Task: estimate the r2SCAN meta-GGA result for cubic AlAu2Hf3 (space group Fd-3m).
Answer: calculated band gap with spin-orbit coupling 0.00 eV